[BEEF-vdW] SnGeSe4 [C2/m, monoclinic], -0.75% biaxial strain in the (100) plane: strain-induced change in total energy = 1.129 meV per atom, mean in-plane normal stress in the tension-positive convention = -0.863 GPa
[HSE06] NiSbSe [Pmn21, orthorhombic], on the lattice of CuSbSe: calculated Eg = 0.00 eV
[r²SCAN] Ba2Ag2SeTeBr2 [P4mm, tetragonal]: reciprocal of the direction-averaged inverse hole effective mass = 0.802 m_e
[PET-OMAD-S+D3(BJ) (machine-learned potential)] CaMgPCl [R-3m, rhombohedral]: wavenumber of the lowest-lying optical phonon at the Brillouin zone centre (negative if imaginary) = 82.42 cm^-1